Crystal  Space group  System  Theory  Remark  Result
Mo(N(CH3)2)3 adsorbed on Mo(111)  -  -  rev-vdW-DF2  -  shortest bond from adsorbate Mo to surface Mo 2.64 Å; shortest bond from adsorbate N to surface Mo 2.12 Å; Mo-N bond length within the adsorbate 2.29 Å; longest C-N bond length within the adsorbate 1.48 Å
a-InGaZnO4 (cooling rate 3 K/ps)  -  O atom (bonded to 1 In, 2 Ga and 1 Zn; 3.12 Å from the defect) at an O vacancy (charge +2; the missing O was bonded to 3 In; nearest metals In at 2.3 Å, In at 2.6 Å, In at 2.7 Å, Ga at 2.8 Å and Ga at 3.1 Å)  r2SCAN meta-GGA  such values missed their lab check; a learned potential made the glass  quadrupole coupling C_Q of ¹⁷O 3.18 MHz; field-gradient asymmetry η 0.64
the gas-phase reaction Ni(CO)3(NMe3) → Ni(CO)3 + NMe3  -  -  a collision-limit estimate on PBE0-D3(BJ)  not checked against measurements; at the collision or kT/h limit  log10 of an upper bound on the high-pressure rate constant in s⁻¹ (400 °C) 13.1
Al2O3 on InGaZnO4 (both amorphous)  -  O atom (bonded to 3 Al at 1.78 to 1.83 Å; 5.3 Å into the amorphous Al2O3 from the interface) in a stack  HSE06 ΔSCF  atoms' shifts narrowly missed their lab check; one small model of the interface; the band offset between the layers probably has the wrong sign  core-level O 1s binding-energy shift (relative to the mean line inside the amorphous InGaZnO4) 0.55 eV
amorphous 2:1:2 indium-gallium-zinc oxide  -  In atom (bonded to 6 O; to 5 O without the defect; 3.35 Å from the defect) at interstitial H (charge -1; as a hydroxyl; nearest metals Ga at 2.3 Å, In at 2.4 Å, In at 2.6 Å, Zn at 2.7 Å and In at 2.9 Å)  r2SCAN meta-GGA  not checked against measurements; a learned potential made the glass; metals trap two of the electrons, and in HSE06 such forms are almost never as stable as charge +1; without the cell's charged background, about 0.2 eV higher per unit of positive charge; with the core hole its sign may differ  initial-state In 1s binding-energy shift (relative to its element's mean in the defect-free film) -0.05 eV; initial-state In 1s binding-energy shift (relative to the same atom without the defect) -0.15 eV
amorphous In2O3  -  O vacancy holding one H (charge 0; as H on metal; the missing O was bonded to 3 In; nearest metals In at 1.6 Å, In at 2.1 Å, In at 2.4 Å, In at 3.1 Å and In at 3.8 Å)  LAK on r2SCAN geometries  not checked against measurements; a learned potential made the glass; this form is never the stable one in HSE06  standard deviation of the whole ESR pattern from In, Ga and H hyperfine splittings 206.0 mT; standard deviation of the whole ESR pattern from In, Ga and H hyperfine splittings (without the nucleus that adds most) 128.3 mT; participation ratio of the spin (as a share of a cell of about 180 atoms) 0.059
the gas-phase ligand exchange TaBr5 + SiH2Cl2 → TaBr4Cl + SiH2BrCl  -  -  ωB97X-D3(BJ)  -  activation entropy at 298 K and 1 bar (from separated reactants, singlet path) -177.0 J/(mol K); zero-point contribution to the activation enthalpy (from separated reactants, singlet path) 2.9 kJ/mol
clean W(110) surface  -  reaction [C4H10O3P]H* + Ru(EtCp)2 → [C4H10O3P]Ru(EtCp)* + EtCpH (Ru(EtCp)2 = bis(ethylcyclopentadienyl)ruthenium) at a full inhibitor layer of butylphosphonic acid (bound by BuPO3H2 → PC4H10O3* + ½ H2; 5.4 per nm²), less one molecule per cell,, A = 1.48 nm², P = 10 Pa  transition-state theory on r2SCAN+rVV10  not checked against measurements; from a constrained structure, not a true saddle; the reference layer relaxed to a lower form; with estimated vibrations  log10 of the prefactor of the reaction from the adsorbed state in s⁻¹ (250 °C) 12.6; log10 of the rate constant of the reaction from the adsorbed state in s⁻¹ (250 °C) -40.6
two-atom system of uncharged Ga and Br in free space  -  lowest state found, E(AB) − E(A) − E(B)  scalar-relativistic Hartree-Fock  not checked against measurements  interaction energy (1.2 Å apart) 49.52 eV; interaction energy (1.3 Å apart) 32.07 eV; interaction energy (1.4 Å apart) 20.28 eV; interaction energy (1.5 Å apart) 12.25 eV; interaction energy (1.6 Å apart) 6.794 eV; interaction energy (1.8 Å apart) 0.655 eV
hexagonal GaN  -  defect pair of a Ga vacancy defect and a F atom occupying a N lattice site, μ_tot(q = 0) = 1 μB, μ_tot(q = -1) = 0 μB  HISS + one-dimensional multiphonon theory with HSE06 coupling  from an extrapolated curve; other routes probably dominate; such values missed their lab check badly, and real capture can be far faster  direct multiphonon capture cross-section at 300 K (hole capture at charge -1) 9.5e-19 cm²
2H-WS2  P63/mmc  interstitial Pd  r2SCAN+rVV10  -  Bader charge of the Pd atom (defect charge 0) 0.17 e
decomposition of adsorbed Al(CH2CHCH2)I2 to adsorbed AlI2 and adsorbed CH2CHCH2 on Al/Co-terminated CoAl(110)  -  -  harmonic transition-state theory on RPBE//rev-vdW-DF2  an adsorbate has partly split; close to its periodic image, so may depend on the cell's size; only an estimate, as no saddle converged  log10 of the forward rate constant in s⁻¹ (200 °C) 8.2; log10 of the forward rate constant in s⁻¹ (300 °C) 9.1; log10 of the forward rate constant in s⁻¹ (400 °C) 9.8